Simulation summary

the reaction OH* → H* + O* on Rh(100) by RPBE//rev-vdW-DF2 → activation energy (E<sub>a</sub>) relative to the adsorbed reactant state 0.95 eV
CF<sub>2</sub> on AlN(10-10) where each outermost Al holds one OH and each outermost N holds one H, coverage 1.08 per nm², reacted: CHOF2 (with OH from the surface, on Al) by ωB97M-V//r2SCAN+rVV10 (remark: not checked against measurements; the surface is metastable, as it has a lower form; other products may be lower) → reactive adsorption energy from the gas (negative if exothermic) -1.25 eV
H-passivated Si(100)-2×1 surface made up of H–Si–Si–H dimers, band of the bend of CH bonded to two C (mixed with the C-C stretch of CH bonded to two C; bend of CH bonded to two C and Si; the 4th highest in wavenumber of 7 such; one mode per cell) at the reacting site after the step Si-H* + CoCp2 → Si-C5H5* + CoH(C5H5), cell area 1.2 nm² by rev-vdW-DF2 (remark: not checked against measurements; the product may have lower forms) → IR intensity per cell with the field normal to the surface 2.3 km/mol
HfZrO<sub>4</sub> (Pc), N<sub>O</sub>–N<sub>O</sub>, polar orthorhombic phase, Hf and Zr in alternate (001) planes, charge -1, spin 1/2, on the O site with 2 Hf and 1 Zr at a mean 2.11 Å and the O site with 2 Hf and 2 Zr at a mean 2.19 Å, about C1 symmetry, nucleus: Hf with 1 N at 2.10 Å and 6 O at 2.11 to 2.25 Å, 2.1 Å from the atom with the most spin by DD-PBE0 on HSE06 geometries (remark: this charge is never the stable one; the isotropic part lacks core polarization) → isotropic component of the ¹⁷⁷Hf hyperfine tensor -25.1 MHz, dipolar ¹⁷⁷Hf hyperfine coupling constant T (A∥ = a<sub>iso</sub> + 2T) 0.71 MHz